First-principles data

DFT-PBEsol gives the platinum zinc mercury silicide Pt2ZnHgSi4 (P-3m1) (remark: doubtful: the cell and its end members may not have kept one structure) a PtZnSi2–PtHgSi2 mixing energy (P-3m1 endmembers as reference) of -5.026 meV per atom.